DFT results

ruthenium monoaluminide (RuAl) (space group Pm-3m, cubic), C bound to the Al vacancy, 4 Ru and 1 Al around C, counting the energy to form the vacancy, diamond as the C source, removed Al placed in a pure Al reservoir / RPBE on rescaled r2SCAN geometries (remark: not checked against measurements) / solution energy without ZPE correction 3.65 eV
tungsten silicide (WSi2) (space group I4/mmm, tetragonal), Cu substituting for Si, chemical potentials bounded by the elemental phases or spontaneous vacancy formation, competing compounds not considered / PBEsol on r2SCAN geometries (remark: not checked against measurements; may not be converged with the cell's size) / dissolution energy of Cu from bulk Cu (W-rich) 0.57 eV / dissolution energy of Cu from bulk Cu (Si-rich) 1.24 eV
wolfram (W) (space group Im-3m, cubic), H bound to a monovacancy, H coordinated by 5 W, vacancy formation energy included, H referenced to gas-phase H2 / r2SCAN+rVV10 on rescaled r2SCAN geometries (remark: not checked against measurements; it has a very soft mode at the vacancy, so its vibrations are rough) / dissolution energy with r2SCAN zero-point correction 3.30 eV
copper dialuminide (CuAl2) (space group I4/mcm, tetragonal), Cr substituting for Al, chemical potentials bounded by the elemental phases or spontaneous vacancy formation, competing compounds not considered / RPBE on r2SCAN geometries (remark: not checked against measurements) / dissolution energy of Cr from bulk Cr (Cu-rich) 0.57 eV / dissolution energy of Cr from bulk Cr (Al-rich) 0.80 eV